Calculated properties

Calculations on a substitutional magnesium atom in trigonal elemental selenium (1.85% Mg-doped) with vdW-DF-cx yield a calculated width of the largest electronic gap close to EF of 0.633 eV and a calculated energy separation between the highest filled and lowest empty states of 0.633 eV. Measurements on undoped Se (P3121) find a band gap of 1.8 eV (0 K).
With PET-OMAD-S+D3(BJ) (machine-learned potential), we obtain for HfSn2PtSe8 [Cm] (remark: without LO-TO splitting) an ω_max(Γ) of 244 cm-1.